r²SCAN+D3(BJ) predicts that H5KRb4 (R-3m) (remark: doubtful) has a direction-averaged hole mass m_h (harmonic mean) of 1.024 m₀.
DD-r²SCANH predicts that H2HfSe (R3m) has a computed smallest direct gap of 1.310 eV.
HSE06 hybrid DFT predicts that AlGaMn4 (Cmmm) (biaxial ε_∥ = -2.4%, (001) plane) has a mean atomic volume of 10.9 Å^3/atom.
r2SCAN meta-GGA gives CuPt6Sc (P4/mmm) a ρ(300 K) of 16.7 μΩ-cm.
EAM (force field) predicts that Cu4Ti3 (I4/mmm) (biaxial ε_∥ = -1%, (001) plane) (remark: doubtful: it relaxed to a cell whose proportions differ from the given one's by over 8%) has a minimum optical phonon frequency ω_min at the Γ point (imaginary modes negative) of 97.66 cm-1.
r²SCAN0 gives Hg3SSeTe (Imm2) a computed smallest direct gap of 0.516 eV.
DFT (PBEsol) predicts that Fr4Na4Se3Te (I4mm) has a compression modulus of 18 GPa.
HISS predicts that GeV7 (Pm-3) has a computed band gap of 0.00 eV.